ordered Si₀.₅Sn₀.₂₅Ge₀.₂₅ (Pm) by GGA-PBEsol -> E_mix (ref. SiGe and SiSn, both Pm) -3.232 meV/atom